CsRb₂BiO₄ (space group I4̄2m, no. 121) by optB88-vdW → cell volume per atom 25 Å³/atom
TiV₂CrN₄ (space group R3m, no. 160) by DFT-PBEsol → electronic DOS in a window of about ±0.2 eV centered on the Fermi energy 0.650 states/eV per atom, electron spin polarization in an energy window around EF 0.47 %, highest spin magnetic moment among all atomic sites 1.883 μ_B
Ni₂Pd₂In₅Bi (space group P3m1, no. 156) by DFT-PBEsol → cell volume per atom 19 Å³/atom
NiSbSn (space group R3̄m, no. 166), (0001)-plane biaxial strain: -0.5% by rMS-RPBEl → computed band gap 0.0 eV
Pb₂TiBiSe₆ (space group R3̄, no. 148) by revTPSS → computed band gap 0.0 eV
wurtz-stannite Ag₂CdSiS₄ by DFT-PBEsol → cell volume per atom 22 Å³/atom
InGaP2 (space group P3m1), -3% biaxial strain in the (0001) plane by GLLB-SC → harmonic mean of the directional hole effective masses 0.313 m_0
MnCr₃Ga₄ (space group P4/mmm, no. 123) by PET-OMat-S (machine-learned potential) → Hill-averaged shear modulus GH 27.06 GPa, polycrystalline Young's modulus (Hill) 75.34 GPa, elastic tensor component C11 129.0 GPa, elastic tensor component C12 125.8 GPa, elastic tensor component C13 98.25 GPa, elastic tensor component C33 143.3 GPa
Rh8Ni (space group I4/mmm) by SevenNet-l3i5 (machine-learned potential) → elastic tensor component C44 145.6 GPa, Poisson's ratio (Hill) 0.337, vL (polycrystal) 5.925 km s⁻¹, polycrystalline transverse sound velocity 2.938 km s⁻¹, Debye temperature derived from elastic moduli 407.9 K
Zr8W (space group I4/mmm) by PET-OMAD-S (machine-learned potential) (remark: without LO-TO splitting) → highest Γ-point phonon frequency 176 1/cm
Sc₃SbSe₂Te₄ (space group Pm, no. 6) by BEEF-vdW → formation energy from the elements -1.1 eV per atom
AgSn (space group Pm3̄m, no. 221) by DFT (r2SCAN) → density 8.512 g/cm^3, mean nearest-neighbor separation 3.062 angstrom, a-axis length 3.536 angstrom, Sn-site bond length averaged over the 8 nearest neighbours 3.062 angstrom